First-principles data

Neutral antisite copper on the magnesium sublattice in MgCuP (magnesium copper phosphide) in F-43m (24 atoms/cell) was studied in DFT-r2SCAN (remark: doubtful), where its net spin moment of the cell equals 0.401 μB and its largest spin moment on one atom equals 0.029 μB.
Within DFT-r2SCAN, a strontium substitutional on cesium in Cs2PdF4 (cesium palladium fluoride) in P4/mmm (1 of 8 replaced) is found to have a net spin moment of the cell of 0.999 μB and a largest spin moment on one atom of 0.205 μB.
A hafnium substitutional on scandium in ScCrS3 (scandium chromium sulfide) in R-3 (1 of 6 replaced) was studied in DFT-PBEsol (remark: doubtful: the moment doesn't fit the electron count, so bands are partly filled on this k-mesh), where its net spin moment of the cell equals 17.91 μB and its largest spin moment on one atom equals 2.688 μB.
A neutral Sb vacancy (2-fold site) in CsRbSb2S4 in C2 (32-atom cell) was studied in DFT-PBEsol (remark: doubtful), where its net spin moment of the cell equals 0.327 μB and its largest spin moment on one atom equals 0.029 μB.